Calculated properties

r2SCAN+rVV10 gives the reaction GeH3C4H9(g) → GeH2C4H9* + H* (dissociative adsorption) at the two atoms of one dimer (bare Si and bare Si) on chlorine-passivated (2×1) reconstruction of the silicon (001) surface, outside the reaction site (2.36 nm² cell) a transition-state interatomic distance of the Ge–Si bond made in the reaction of 3.15 Å, a transition-state interatomic distance of the H–Si bond made in the reaction of 1.58 Å, a TS bond length of the Ge–H bond that is cleaved of 1.86 Å and a lower bound on the imaginary frequency of the transition state of 71 cm⁻¹.